Computed values

With DFT (r2SCAN), we obtain for a Zn atom (bonded to 4 O; 3.88 Å from the defect) at an O vacancy (charge +2; the missing O was bonded to 2 In and 1 Ga; nearest metals In at 2.1 Å, In at 2.3 Å, Ga at 2.7 Å, Ga at 3.3 Å and Ga at 3.9 Å) in low-density non-crystalline InGaZnO₄ (mass density 4.75 g/cm³) (remark: such values missed their lab check; a learned potential made the glass) a zinc-67 quadrupolar coupling C_Q of -25.7 MHz and an electric field gradient asymmetry parameter of 0.76.